First-principles data

At the DD-PBE0 on HSE06 geometries level, a vacancy of Sr in tetragonal SrTiO3 (space group I4/mcm) (charge -1, spin 1/2, about C1 symmetry, nucleus: Sr with 12 O at 2.62 to 2.87 Å, 2.72 Å from the atom with the most spin) (remark: this charge is never the stable one; some of the distortion may be the host's own; the isotropic part lacks core polarization) shows an isotropic ⁸⁷Sr hyperfine coupling a of 1.73 MHz and an axial ⁸⁷Sr hyperfine coupling b (A∥ = a + 2b) of -0.01 MHz.